crystal; space group; case; method; remark; substitution energy [eV]
In5 N2 P3; Cm; Pb substituting for In (site 4 of 5), 1-in-15 replacement; PET-OMat-S (machine-learned potential); -; 1.06
wurtzite cadmium sulfide; -; Ag substituting for Cd, 1-in-18 replacement; r2SCAN+D4; doubtful: it includes the strain energy of another functional's geometry; 2.42
NbWSSe3; Pmm2; Ta substituting for Nb (next to 4 S and 2 Se), 1 in 4; LDA; doubtful: it includes the strain energy of another functional's geometry; 0.10
Cd1 S3 Se1 Zn3; P3m1; Al substituting for Zn (next to 4 S), at a (0001) biaxial strain of +3% (ordered structure's axes), site fraction 1/12; SevenNet-0 (machine-learned potential); -; -0.56
CoNi; P-6m2; Ir substituting for Co, 1 in 18; MACE-MPA-0 (machine-learned potential); -; 0.19
Ge5 N8 Si1; Pm; Al substituting for Ge (site 3 of 5), 1-in-10 replacement; r²SCAN; doubtful: it includes the strain energy of another functional's geometry; -1.39
Cd1 Te3 Zn2; P3m1; Au substituting for Zn (site 1 of 2), 1-in-8 replacement; PBEsol+D3; doubtful: it includes the strain energy of another functional's geometry; 1.34
TaSnSe4; P-3m1; Bi substituting for Ta, 1 in 4; PET-OMAD-S (machine-learned potential); doubtful: it includes the strain energy of another functional's geometry; 1.58
Ge1 Pt2 Si1; P2₁/m; As substituting for Si, 1-in-8 replacement; PET-OMat-S (machine-learned potential); -; 0.94
Ga3 In1 S1 Se3; P3m1; Ge substituting for Ga (next to 1 In and 3 Se), 1-in-12 replacement; LDA; doubtful: it includes the strain energy of another functional's geometry; 1.47
Bi1 Cl6 Li1; R3̄; Na substituting for Li, 1-in-4 replacement; GGA-PBEsol; -; -0.01
C1 Ta1 Ti1; Imma; Nb substituting for Ti, 1-in-8 replacement; r²SCAN; -; 0.29
Ge5 Si3 Sn2; Cm; Al substituting for Sn (site 2 of 2), 1-in-6 replacement; LDA; doubtful: it includes the strain energy of another functional's geometry; -0.17
Ga2 In1 N6 Sc3; Cm; Pb substituting for In, 1-in-4 replacement; r²SCAN; doubtful: it includes the strain energy of another functional's geometry; 3.10
Cd3 Se4 Zn1; P4̄3m; Sb substituting for Se, 1-in-16 replacement; PBE+D3(BJ); doubtful: it includes the strain energy of another functional's geometry; 2.33
Ca1 Hf2 Mg1 P4; P4/mmm; Au substituting for Mg, 1-in-8 replacement; r²SCAN; doubtful; 2.19
I1 Se8 Ta2; I422; Te substituting for I, 1-in-4 replacement; r²SCAN; doubtful: it includes the strain energy of another functional's geometry; 1.50
C1 N2 Nb2 Ta1; I4mm; S substituting for N (next to 2 Nb and 4 Ta), 1-in-10 replacement; MACE-MPA-0 (machine-learned potential); -; 1.10
C4 Si3 Sn1; P3m1; Sb substituting for Si (site 2 of 3), 1-in-12 replacement; GGA-PBEsol; doubtful; 3.91
rutile germanium dioxide; P4₂/mnm; N substituting for O, 1-in-16 replacement; SevenNet-l3i5 (machine-learned potential); -; 4.68
Mo2 Se1 Te3; P3m1; P substituting for Te (site 3 of 3), 1-in-12 replacement; LDA; doubtful: it includes the strain energy of another functional's geometry; 0.28
Hf1 O8 Ti3; Immm; Bi substituting for Ti (site 2 of 2), 1-in-9 replacement; PW91; doubtful: it includes the strain energy of another functional's geometry; 7.79
B2 AlRu; -; Cu substituting for Ru, 1-in-16 replacement; GGA-PBE; -; 0.18
Al4 As2 In3 P5; P1; Ge substituting for As (next to 1 Al and 3 In), 1-in-4 replacement; GGA-PBE; doubtful; 1.27
In1 N5 Sc4; C2/m; O substituting for N (next to 6 Sc), 1-in-15 replacement; LDA; doubtful: it includes the strain energy of another functional's geometry; -2.69
Al2 As1 In1 P2; P3m1; Se substituting for P (next to 1 Al and 3 In), 1-in-8 replacement; GGA-PBEsol; -; 0.40
Pt3 S2 Se6 Sn1; P3m1; Sb substituting for Se (site 6 of 6), 1-in-24 replacement; r2SCAN+D3(BJ); -; 0.36
C2 Hf1 Ta1; P4/mmm; B substituting for C (next to 2 Hf and 4 Ta), 1-in-16 replacement; LDA; -; 0.34
Au1 Cu1 O1; Cmme; Zn substituting for Au, 1-in-8 replacement; LDA; -; -0.96
Nb1 P3 Ta1 W1; P3m1; vanadium substituting for Ta, 1-in-4 replacement; optB86b-vdW; doubtful: it includes the strain energy of another functional's geometry; 0.32
rutile magnesium fluoride; P4₂/mnm; S substituting for F, 1-in-16 replacement; LDA; doubtful: it includes the strain energy of another functional's geometry; 7.14
Al1 N5 Sc3 Y1; Cm; Mn substituting for Sc (site 3 of 3), 1-in-9 replacement; GGA-PBEsol; doubtful; 3.64